[PBEsol] La2H5 [I4_1/amd, #141], (110)-oriented surface, d_slab = 5.8 Å: surface energy = 0.93 J/m^2
[HSEsol] imiterite (Ag2HgS2) [P2_1/c, #14], (010)-oriented surface, d_slab = 11.8 Å (remark: doubtful: it includes the strain energy of another functional's geometry): surface energy = 0.48 J/m^2
[LDA] ScAgSn [P6_3mc, #186], (10-10)-oriented surface, d_slab = 7.9 Å (remark: doubtful: it includes the strain energy of another functional's geometry): surface energy = 1.58 J/m^2
[HISS] Mn4AlSnC2 [P-6m2], (11-20) surface, 4.4 Å film (remark: not the ground state; doubtful: it includes the strain energy of another functional's geometry): surface energy = 1.35 J/m^2